{"compound": "Ca₂GeP₂(100) surface", "space_group": "Cmc2₁, No. 36", "system": "3.8 Å thick layer", "method": "hybrid DFT (HSE06)", "ionization energy [eV]": 3.17}
{"compound": "BaPtZn₄", "space_group": "Pmma, No. 51", "system": "neutral Zn monovacancy (site 2 of 3), 24 atoms per supercell, pure elements as reference", "method": "DFT-PBEsol", "formation enthalpy [eV]": 0.72}
{"compound": "SiSb₂Te₄", "space_group": "R3̄m, No. 166", "system": "sheet, 1-layer", "method": "hybrid DFT (HSE06)", "remark": "doubtful: it includes the strain energy of another functional's geometry", "formation energy per atom [eV/atom]": -0.01}
{"compound": "Ce₂SeF₄", "space_group": "R3̄m, No. 166", "system": "Cl atom occupying a F lattice site (6-fold site), doped with 25% chlorine", "method": "PBEsol+SOC", "remark": "doubtful: the moment doesn't fit the electron count, so bands are partly filled on this k-mesh", "total spin magnetic moment of the cell [Bohr magnetons]": 1.868, "largest atomic spin magnetic moment [Bohr magnetons]": 0.930, "magnitude of the largest atomic orbital magnetic moment [Bohr magnetons]": 1.250}
{"compound": "TiMo₃Se₂Te₆", "space_group": "P3m1, No. 156", "system": "P atom occupying a Te lattice site (site 1 of 6), 1/18 substitution", "method": "hybrid DFT (HSE06)", "DOS near EF (about ±0.4 eV) [states/eV per atom]": 0.191}
{"compound": "SrCu2O3", "space_group": "Cmmm", "system": "N substituting for O (3-fold site), 1 in 18", "method": "hybrid DFT (HSE06)", "remark": "doubtful: it includes the strain energy of another functional's geometry", "substitution energy E_sub [eV]": 3.67}
{"compound": "CoAg₃Cu₂", "space_group": "C2/m, No. 12", "method": "r²SCAN+rVV10", "DOS near EF (about ±0.2 eV) [states/eV per atom]": 0.344, "spin polarisation in the vicinity of the Fermi level [%]": -23.14, "largest atomic spin magnetic moment [Bohr magnetons]": 1.948}
{"compound": "BeZn₇Te₈", "space_group": "Amm2, No. 38", "method": "DFT-PBEsol", "compression modulus [GPa]": 51}
{"compound": "Cr4Fe5", "space_group": "I4/mmm", "method": "PBEsol+DMFT", "largest long-lived d-shell local moment in the paramagnetic state [Bohr magnetons]": 1.826, "maximum instantaneous local moment of a d shell [Bohr magnetons]": 2.352}
{"compound": "In3Se4", "system": "Pb substituting for In (6-fold site) in a sheet, 1 in 12", "method": "DFT-PBEsol", "electron work function [eV]": 5.10}
{"compound": "Cr₃Ni₅", "space_group": "Cmmm, No. 65", "system": "Au atom occupying a Ni lattice site (site 1 of 3), 1/20 substitution", "method": "DFT-PBEsol", "remark": "doubtful", "DOS near EF (about ±0.4 eV) [states/eV per atom]": 1.224, "spin polarisation in the vicinity of the Fermi level [%]": 34.16, "total spin magnetic moment of the cell [Bohr magnetons]": 8.646, "largest atomic spin magnetic moment [Bohr magnetons]": 1.708}
{"compound": "γ-manganese dioxide(001) surface", "space_group": "C2/m, No. 12", "system": "19.6 Å thick layer", "method": "MS0", "remark": "not the ground state", "largest atomic spin magnetic moment [Bohr magnetons]": 2.749}